In the lab, undoped AlP (zincblende, F-43m) shows a band gap of 2.41 eV (300 K, indirect). With revPBE, we obtain for a Te<sub>P</sub> center in B3 AlP (1 of 16 replaced) a calculated largest E<sub>g</sub> near the Fermi energy of 1.375 eV and a calculated gap between the highest occupied and lowest unoccupied levels of 0.000 eV.
With r2SCAN+SOC, we obtain for a Tl<sub>Cs</sub> center in CLYC (Cs<sub>2</sub>LiYCl<sub>6</sub>) (1 of 8 replaced) (remark: doubtful: it includes the strain energy of another functional's geometry) a substitutional energy of 2.74 eV.